Simulation summary

rev-vdW-DF2//r2SCAN+rVV10 gives the reaction Mo(CO)6 → Mo(CO)5* + CO* at a full inhibitor layer of hexafluoroacetylacetone (enol) (bound by Hhfac → C5HO2F6* + ½ H2; 2.8 per nm²), less one molecule per cell, on pristine (100) surface of TiN (1.78 nm² cell) (remark: not checked against measurements; its electronic state is in doubt) an ETS − E(separated reactants) of 1.42 eV, a reaction barrier from the adsorbed state of 1.53 eV, an ETS(inhibited) − ETS(uninhibited), each at its best site of 1.99 eV and an adsorbed-product state energy with respect to the isolated reactants of 0.59 eV.
r2SCAN+rVV10 predicts that the reaction [C6H12BO2]* + HfCl4 → Cl* + [C6H12BO2]HfCl3* at a full inhibitor layer of pinacolborane (bound by HBpin → BC6H12O2* + ½ H2; 2.7 per nm²) on pristine Cu(111) (1.48 nm² cell) (remark: not checked against measurements; the top may be a constrained point on the way into the layer) has an ETS − E(separated reactants) of 1.17 eV.
rev-vdW-DF2//r2SCAN+rVV10 predicts that the reaction Ru(tmm)(CO)3 → Ru(tmm)(CO)2* + CO* (Ru(tmm)(CO)3 = tricarbonyl(trimethylenemethane)ruthenium) at a full inhibitor layer of (tert-butyl)(dimethylamino)dimethylsilane (bound by SiMe2(tBu)(NMe2) → SiC8H20N* + ½ H2; 1.9 per nm²), less one molecule per cell, on pristine Ru(0001) (1.57 nm² cell) (remark: not checked against measurements; an unconfirmed saddle) has an ETS − E(separated reactants) of -3.17 eV and an ETS(inhibited) − ETS(uninhibited), each at its best site of 0.17 eV.
r2SCAN+rVV10 gives the reaction O-[C4H12NSi]* + MoO2Cl2 → O-MoOCl2(O[C4H12NSi])* at a full inhibitor layer of bis(dimethylamino)dimethylsilane (bound by SiMe2(NMe2)2 + H* → SiC4H12N* + C2H7N; 1.7 per nm²) on amorphous HfO₂ with 6.7×10¹⁴ OH/cm² (1.19 nm² cell) (remark: not checked against measurements; an unconfirmed saddle; one patch of a glass that a learned potential made) an ETS − E(separated reactants) of 0.78 eV and a reaction barrier from the adsorbed state of 2.46 eV.